r2SCAN gives intermetallic Zr4TiZn (space group P4/mmm) a volume of 21 Å³/atom. PBEsol gives a (001) film of MnSi2 (about 15 Å thick, with Ge for the outermost Si) a DOS within ~0.2 eV of EF of 0.578 states/eV per atom, a spin polarization near EF of 35.29 % and a maximum site-projected spin moment of 0.767 μ_B. PBEsol predicts that a substitutional Cl impurity at the Br site in a sheet of Cu2MoBr6 (copper molybdenum bromide) (1 in every 24 substituted) has a ΔE_sub of -0.3 eV. PBEsol predicts that the (100) surface of K2TiF5 (space group Immm) (8.0 Å film) has an ionisation energy of 1.8 eV. PBEsol predicts that intermetallic CoSn4 (space group Ccce) has a volume of 22 Å³/atom. PBEsol gives As3Cu4La2P (space group Amm2) a volume of 18 Å³/atom. PBEsol gives a film with its surfaces parallel to the (10-10) planes of intermetallic Mg3Y3Zn2Al (roughly 13 angstroms thick, using the ordered phase's crystallographic axes, outermost yttrium atoms replaced by gadolinium) a magnetic moment per atom of 0.9 μB/atom. r2SCAN predicts that ZnCuAl4O8 (zinc copper aluminum oxide) (space group F-43m) has a density of 4.597 g/cm^3, a nearest-neighbor distance averaged over all atoms of 1.915 Å, a unit-cell edge length a of 8.078 Å, an average distance from Zn to its 4 nearest neighbors of 1.949 Å and an average distance from Cu to its 4 nearest neighbors of 1.952 Å. vdW-DF-cx gives a substitutional Mo atom (12-fold site) in beta-W (1 in every 32 substituted) a DOS within ~0.4 eV of EF of 0.446 states/eV per atom. r2SCAN gives a substitutional O impurity at the N site (site 1 of 2) in As2C3Hf8N3 (space group P-3m1) (x_O = 16.7%) a DOS within ~0.4 eV of EF of 0.220 states/eV per atom. PBEsol predicts that a substitutional Mg impurity at the Zn site in intermetallic TaNi9Zn2 (space group P4/mmm) (1 in every 8 substituted) has a DOS within ~0.4 eV of EF of 0.967 states/eV per atom, a spin polarization near EF of -27.77 %, a net spin magnetic moment per cell of 7.089 μ_B and a maximum site-projected spin moment of 0.411 μ_B. r2SCAN gives intermetallic CoNi5Zn6 (space group Cmmm) a volume of 12 Å³/atom. HSE06 predicts that intermetallic NiFe(110) (space group I41/amd) (d_slab = 9.9 Å) has a magnetic moment per atom of 2.0 μB/atom. PBEsol gives a substitutional W impurity at the Sc site (3-fold site) in C2SbSc3 (space group P63/mmc) (1 in every 18 substituted) (remark: doubtful: the cells may differ in a second way, such as a distortion that only some of them made, so their differences needn't come from the stated change) a DOS within ~0.4 eV of EF of 0.343 states/eV per atom. r2SCAN gives a substitutional La impurity at the Ti site in B2 RuTi (space group Pm-3m) (x_La = 12.5%) a unit-cell edge length a of 3.126 Å, a ⟨dNN⟩ (dopant site, 8-fold coordination) of 2.798 Å and a per-atom volume change ΔV/V0 of 5.964 %. PBEsol predicts that a neutral Sb-on-Ga antisite (next to 2 As and 2 Sb) in As3Ga2In2Sb (space group Pmm2) (supercell size: 32 atoms) (remark: doubtful) has a net spin magnetic moment per cell of 0.472 μ_B and a maximum site-projected spin moment of 0.070 μ_B.